Simulation summary

## an isolated pair of neutral Xe and Os atoms, lowest electronic state found, relative to the separate atoms
scalar-relativistic LDA results
remark: not checked against measurements; lacks spin-orbit coupling, which matters here
E_int at R = 3.25 Å: -0.194 eV

## surface-hydroxylated bixbyite-structured In2O3(111) bearing 3.4 bridge-bonded OH per nm², surface In atom (bonded to 5 O, and to S of the adsorbate; 1.4 Å below the adsorbate-free surface's top heavy atom; one of 2 alike) beside the adsorbed product of the step OH* + EtSH → SEt* + H2O, coverage 0.56 × 10¹⁴ cm⁻²
HSE06 ΔSCF on r2SCAN+rVV10 geometries results
remark: its lab check passed, but had no case like this; the product may have lower forms
In 3d5/2 relative binding energy (substrate line set to zero): 0.13 eV

## methyl-terminated amorphous SiO2 with residual OH (2.8 Si-CH3 and 1.4 OH per nm²), a model of SiOCH, TiBr4 adsorbed, in-plane cell area 1.45 nm²
transition-state theory on optB88-vdW//r2SCAN+rVV10 results
remark: not checked against measurements; one patch of a glass that a learned potential made; the slab may have a lower form
Arrhenius activation energy of molecular desorption at 250 °C: 0.54 eV
log10 of the first-order rate constant for molecular desorption in s⁻¹ at 150 °C: 11.1
log10 of the first-order rate constant for molecular desorption in s⁻¹ at 250 °C: 12.3

## Si(110), with one H on each top Si atom, after replacing 9.6 H per nm² by Cl, removal of one surface atom as SiCl2(g), 1.25 nm² cell
HSE06//r2SCAN+rVV10 results
remark: not checked against measurements; an upper bound
energy cost of removal at the easiest site found, with any ligands abstracted from the surface: 2.72 eV

## gas-phase dissociative electron attachment e⁻ + BH2(NEt2) → BH(NEt2) + H⁻
r2SCAN-D4//ωB97X-D3(BJ) results
remark: not checked against measurements
minimum energy thermochemically required for the reaction at 0 K: 3.61 eV

## reaction Al(Me-amd)(CH3)2* → Al(Me-amd)(CH3)* + CH3* on Co(0001), Me-amd: N,N'-dimethylacetamidinate
harmonic transition-state theory on r2SCAN+rVV10//rev-vdW-DF2 results
remark: the same calculation in rev-vdW-DF2 missed its lab check on barriers; an earlier saddle may be higher; only an estimate, as no saddle converged
log10 of the forward rate constant in s⁻¹ at 200 °C: 6.9
log10 of the forward rate constant in s⁻¹ at 300 °C: 7.8
log10 of the forward rate constant in s⁻¹ at 400 °C: 8.4
lg(k_rev/s⁻¹) at 300 °C, site-normalised, unit coverages: 2.2
log₁₀ of the surface reaction probability per collision from the gas phase at 300 °C: 0.0

## bare Si(001)-2×1 surface, reaction SiH4(g) → SiH3* + H* (dissociative adsorption; SiH3 goes to the Ge atom and H to the Si atom) at neighbouring atoms of two dimers in one row (bare Si and bare Ge), in-plane supercell area 2.36 nm²
RPBE//r2SCAN+rVV10 results
remark: not checked against measurements; a state with two lone dangling bonds may have a lower, spin-polarized form
energy of the product relative to the separated reactants: -1.00 eV

## underdense amorphous InGaZnO4 of density 5.53 g/cm³, In atom (bonded to 5 O; 3.02 Å from the defect) at an O vacancy holding one H (charge +1; as H on metal; the missing O was bonded to 3 In and 1 Ga; nearest metals Ga at 1.9 Å, In at 2.3 Å, In at 2.4 Å, In at 2.5 Å and In at 3.0 Å)
HSE06 on r2SCAN geometries results
remark: such values missed their lab check, which had only other elements; a learned potential made the glass
¹¹⁵In NQCC (C_Q): -235 MHz

## beta-Ga2O3 [C2/m], Zr_Ga, q = +1 defect at the Ga(oct) position
r2SCAN + T-matrix results
remark: not checked against measurements; the defect's scattering is probably a little low; a weak resonance can come from the cell's size
resonance frequency for phonon scattering: 2.8 THz

## h-BN [P63/mmc], (V_N–H_i) defect complex, at the measured lattice, charge -1, C1 but nearly Cs symmetry
RPBE results
H–B bond length at the defect: 1.175 angstrom

## gaseous SiCl3(OiPr)⁺, doublet, cation of: trichloro(isopropoxy)silane
ωB97X-D3(BJ) results
smallest silicon–chlorine internuclear separation (central atom to ligand): 1.989 angstrom
longest Si–Cl distance from the central atom to a ligand: 2.000 angstrom
r(Si-O): 1.732 angstrom
smallest Cl–Si–Cl valence angle: 113 °
max. bond angle Cl-Si-Cl: 115 °
narrowest Cl–Si–O angle: 103 °

## H3PO4-promoted Si–N hydrolysis of the silicon nitride model cluster Si(NH2)F2-NH2 in water, 3 additional explicit water molecules, 1 M etchant, associative mechanism
ωB97M-V/SMD//B3LYP-D4 results
remark: this method missed its lab check; in ωB97M-V/SMD it lies below a neighboring minimum, so is no barrier from that side
fourth transition-state free energy with respect to infinitely separated reactants (hydrogen transfer, 25 °C): -84.5 kJ/mol

## C2* on Al/Co-terminated CoAl(110)
rev-vdW-DF2 results
remark: the program warned about an electronic state
shortest C–Al bond length between adsorbate and surface: 1.93 angstrom
shortest C–Co bond length between adsorbate and surface: 2.07 angstrom
internal C-C bond length of the adsorbate: 1.31 angstrom

## Cu [Fm-3m], unsupported (110) film with a thickness of 0.76 nm, made, thickness: 6 atomic layers, top-side adsorbate: ordered N at 5.5 atoms/nm², temperature: 300 K, transport direction: [1-10], partitioning: atomic-sphere projection
r2SCAN meta-GGA results
remark: the adsorbed layer is unstable against desorbing as molecules
G_layer/G_total (ballistic, layer 6 from the top): 16.6 %

## gas-phase dissociation 2-C4F6 → CF3CC + CF3, parent molecule: hexafluoro-2-butyne
B2GP-PLYP-D3(BJ)//ωB97X-D3(BJ) results
remark: not checked against measurements
ΔE_diss(0 K): 5.38 eV

## protolytic equilibrium [Ti(C6H4O2)(OH)2(H2O)2] ⇌ [Ti(C6H4O2)(OH)3(H2O)]⁻ + H⁺ in aqueous medium, ligand, in any protonation state: catecholate
ωB97M-V/SMD//B3LYP-D4 with 12 explicit outer waters plus a DLPNO-CCSD(T) correction found without them results
remark: the same calculation in ωB97M-V/SMD missed its lab check; the method's mean absolute error on like measurements is 1.9 log units
acid dissociation constant (pKa) at 25 °C: 2.2

## the reaction Rh(C2H5)(CO)2* → Rh(C2H4)(CO)2* + H* on Rh(111)
optB88-vdW//rev-vdW-DF2 results
remark: this method puts whole depositions too far uphill
reaction energy relative to isolated adsorbed species, without coadsorbate interactions: -0.39 eV

## aqueous half-reaction [MoO2F4]²⁻ + e⁻ ⇌ [MoO2F4]³⁻
r2SCAN-D4/SMD//B3LYP-D4 with no outer waters and a literature proton hydration energy results
remark: the same calculation in ωB97M-V/SMD missed its lab check; the method's mean absolute error on like measurements is 0.26 V
standard reduction potential vs. SHE: -1.58 V

## tantalum phosphide (TaP) [I41md], unsupported (112) film with a thickness of 0.43 nm, made, 4 atomic layers thick, inequivalent surfaces, Ta termination on top
r2SCAN meta-GGA results
signed vertical separation of layers 1 and 2 from the top after relaxation (negative: layers swapped): -0.338 angstrom
relaxed interlayer distance between layers 2 and 3 from the top: 1.871 angstrom
relaxed interlayer distance between layers 3 and 4 from the top: 0.894 angstrom

## Ga-doped wurtzite Al0.67Sc0.33N with Ga on 50% of cation sites, cell and ions relaxed to zero stress, single Ga24Sc16Al8N48 SQS cell
r2SCAN+rVV10 results
average volume per cation: 24.10 Å³
lattice constant ratio (c/a): 1.567
mean internal coordinate u: 0.3876

## step in which adsorbed WBr5 and adsorbed Al react to give adsorbed WBr4 and adsorbed AlBr on W(110)
harmonic transition-state theory on RPBE//rev-vdW-DF2 results
remark: the saddle has no imaginary mode on a rigid slab; close to its periodic image, so may depend on the cell's size; further bonds break past the saddle
lg(k_rev/s⁻¹) at 300 °C, site-normalised, unit coverages: 3.2

## rhombohedral Bi2Te3, Al_i
r2SCAN+rVV10 with HSE06 band edges results
remark: a lower state may be missing; this method missed its lab check
highest stable charge state: 3 e
lowest thermodynamically stable charge state: 0.00 e

## TaF5/α-Al2O3(0001) (clean surface), 0.73 intact molecules per nm²
r2SCAN+rVV10 results
surface deformation energy: 2.66 eV
E_def(adsorbate): 5.51 eV
interaction energy of the deformed adsorbate and surface: -12.79 eV
non-local van der Waals contribution to the adsorption energy: -0.47 eV
adsorption ΔZPE: 0.07 eV
maximum adsorbate vibrational wavenumber (harmonic approximation): 692 cm-1

## 2L-PtSe2 (antiparallel, AbC AcB → AbC BaC sliding), εxx = εyy = -2%, atomic planes listed from the bottom, A/B/C for anions and a/b/c for cations
optB86b-vdW results
remark: not checked against measurements; sensitive to the choice of valence shells
shear-type domain boundary energy (Frenkel-Kontorova): 0.851 eV/nm
Frenkel-Kontorova tensile soliton energy: 1.461 eV/nm
tensile domain wall width (Frenkel-Kontorova model): 4.71 nm